Calculated properties

1. Mg2AgInTe4 (I-42m): GGA-PBEsol K_0 40 GPa
2. zirconium indium nitride (Zr2In2N) (R-3m): MACE-MPA-0 (machine-learned potential) K_0 109 GPa
3. MgCd5SSe5 (R3): GGA-PBEsol K_0 52 GPa
4. Ga3AlNSb3 (Pm): PET-MAD-S 1.6 (machine-learned potential) K_0 62 GPa
5. Zr3HfC2As2 (P3m1): GGA-PBEsol K_0 174 GPa
6. SnGaAl3Sb2Te (Cm): PET-OMAD-S (machine-learned potential) K_0 46 GPa
7. Y4RuCo intermetallic (I422): PET-OMat-S (machine-learned potential) K_0 68 GPa
8. Pb2HfTiO6 (R3): GGA-PBEsol K_0 38 GPa